According to PBEsol, a (11-20)-oriented surface of GaBSb2 in #160 (d_slab = 8.0 Å) has an IP of 4.68 eV. At the r2SCAN+SOC level, a thin (100)-oriented layer of AgThPO (thickness ≈ 8 Å, indices referred to the ordered cell, Zr substituted for the outermost Th) shows an IP of 3.95 eV. At the r2SCAN level, a (100)-oriented surface of tetragonal ZrO2 (d_slab = 7.2 Å) shows an IP of 6.18 eV. According to PBEsol+D3, a (11-20)-oriented surface of Al2InP2As in #156 (d_slab = 10.0 Å) has an IP of 5.44 eV. At the PBE+D3(BJ) level, an atomically thin sheet of PtSn2S4Se2 in #12 (layer count 1) shows an IP of 6.21 eV. According to PBEsol, a (100)-oriented surface of ordered Hf0.5Ti0.5O2 in #119 (d_slab = 5.8 Å) (remark: doubtful: the cells may differ in a second way, such as a distortion that only some of them made, so their differences needn't come from the stated change) has an IP of 6.64 eV. At the r2SCAN+rVV10 level, a sheet of TaReS4 in Pm (2 layers) (remark: doubtful) shows an IP of 5.52 eV. At the WC level, a (110)-oriented surface of InAgTe2 in #122 (d_slab = 9.1 Å) shows an IP of 5.20 eV. At the PBEsol+D3(BJ) level, an atomically thin sheet of ordered As2S1.5Se1.5 in #8 (2 monolayers) (remark: doubtful) shows an IP of 5.08 eV. At the r2SCAN+D3(BJ) level, an atomically thin sheet of SnF4 in #139 (layer count 1) shows an IP of 11.21 eV. At the HSE06@PBE level, an atomically thin sheet of Bi3SbS6 (remark: doubtful) shows an IP of 6.49 eV. At the PBEsol level, the (11-20) surface of Mg4TeSe3 in R3m (8.7 Å film) shows an IP of 5.75 eV. At the PBE level, a (11-20)-oriented surface of ZnHgSSe in #156 (d_slab = 8.0 Å) shows an IP of 5.63 eV. At the PBE level, a thin (0001)-oriented layer of GaBa3N3 (thickness ≈ 8 Å, indices referred to the ordered cell, In substituted for the outermost Ga) shows an IP of 3.03 eV. According to SCAN, an atomically thin sheet of BiSb3Se4Te2 in #6 (layer count 1) has an IP of 5.76 eV. At the HSE06@PBE level, a (110)-oriented surface of chalcopyrite MgSiAs2 in #122 (d_slab = 10.5 Å) shows an IP of 5.59 eV.